Computed values

- Ta2N (P-31m, #162), S_{i} diffusion, at rest S takes a site of N and pushes that atom out, in the slowest direction, along [001]: PBEsol + harmonic transition-state theory on rescaled r2SCAN geometries and vibrations (remark: not checked against measurements; the lowest interstitial has a host atom off its site, which may take a high barrier to reach; in the undisturbed crystal it would dissolve less, bind to vacancies more strongly and perhaps move faster; one saddle of the network is mostly a move of host atoms, with an assumed prefactor; most of the impurity would be trapped at vacancies, so a measured diffusivity would be lower; reaching this path from the most stable site may cost more) log10 of the diffusivity in m²/s (100 °C) -49.7, log10 of the diffusivity in m²/s (400 °C) -30.3, log10 of the diffusivity in m²/s (800 °C) -21.4, activation energy of diffusion (Arrhenius slope at 400 °C) 3.21 eV, log10 of the diffusion prefactor D0 in m²/s (400 °C) -6.3
- Mo3Si (Pm-3n, #223), C_{i} diffusion: RPBE + harmonic transition-state theory on rescaled r2SCAN geometries and vibrations (remark: not checked against measurements; most of the impurity would be trapped at vacancies, so a measured diffusivity would be lower) log10 of the diffusivity in m²/s (100 °C) -10.6, log10 of the diffusivity in m²/s (400 °C) -8.8, log10 of the diffusivity in m²/s (800 °C) -8.1, activation energy of diffusion (Arrhenius slope at 400 °C) 0.28 eV, log10 of the diffusion prefactor D0 in m²/s (400 °C) -6.7
- MoN (Pnma, #62), C_{i} diffusion, at rest C takes a site of N and pushes that atom out, in the slowest direction, along [100]: r2SCAN+rVV10 + harmonic transition-state theory on rescaled r2SCAN geometries and vibrations (remark: not checked against measurements; a lower path may have been missed; most of the impurity would be trapped at vacancies, so a measured diffusivity would be lower; reaching this path from the most stable site may cost more) log10 of the diffusivity in m²/s (100 °C) -56.3, log10 of the diffusivity in m²/s (400 °C) -34.0, log10 of the diffusivity in m²/s (800 °C) -23.6, activation energy of diffusion (Arrhenius slope at 400 °C) 3.71 eV, log10 of the diffusion prefactor D0 in m²/s (400 °C) -6.2
- WC (P-6m2, #187), P_{i} diffusion, at rest P takes a site of C and pushes that atom out, in the fastest direction, within the (001) plane: RPBE + harmonic transition-state theory on rescaled r2SCAN geometries and vibrations (remark: not checked against measurements; the small cell strains the interstitial, raising its energy; the small cell strains the saddle, raising its energy; the barrier within one plane is at rougher settings; one saddle of the network is mostly a move of host atoms, with an assumed prefactor; one hop wasn't confirmed by a DFT saddle, so a barrier may be higher; most of the impurity would be trapped at vacancies, so a measured diffusivity would be lower) log10 of the diffusivity in m²/s (100 °C) -36.0, log10 of the diffusivity in m²/s (400 °C) -23.2, log10 of the diffusivity in m²/s (800 °C) -17.2, activation energy of diffusion (Arrhenius slope at 400 °C) 2.14 eV, log10 of the diffusion prefactor D0 in m²/s (400 °C) -7.1